TASK predicts that AgMgNaF6 (space group P312) (remark: doubtful: the cells may be in different spin or electronic states, so their differences needn't come from the stated change) has a calculated energy gap of 0.00 eV.
r2SCAN+D3(BJ) gives Ga3P2As (space group P3m1) a calculated energy gap of 1.67 eV.
HSEsol gives ZrWN (space group P31m) a calculated energy gap of 0.00 eV.
r2SCAN+SOC gives Al7P4Sb3 (space group R3) a calculated energy gap of 1.46 eV.
r2SCAN0 gives Cu4K4SeS3 (space group Imm2) a calculated energy gap of 2.34 eV.
HSE gives GaIn3As3Sb (space group Pmm2) (at the lattice parameters of In3GaP3Sb) a calculated energy gap of 0.51 eV.
HISS gives Mg3Pd2 (space group P-3m1) a calculated energy gap of 0.00 eV.
HSE gives famatinite Cu3SbS4 (under biaxial strain of +2.4% in the (100) plane) (remark: doubtful) a calculated energy gap of 0.72 eV. In the lab, unstrained Cu3SbS4 (famatinite, I-42m) shows a band gap of 0.74 eV (298 K).